cubic TaNi3 (Pm-3n) by r²SCAN-L -> E_f -0.26 eV per atom